Q: What does r²SCAN give for MgCu2-type Ni2Sc (under uniaxial strain of +1% in the [001] direction)?
A: The D(E) averaged from about 0.2 eV below to about 0.2 eV above EF is 0.687 states/eV per atom, the elastic strain energy is 0.563 meV per atom and the uniaxial stress (tension positive) is 1.345 GPa.